First-principles data

Compound; Space group; Functional; Pt–Sn nearest-neighbor distance [Å]; Mg–Pt nearest-neighbor distance [Å]
MgPt2Sn2; C2/m; DFT-r2SCAN; 2.68; 2.84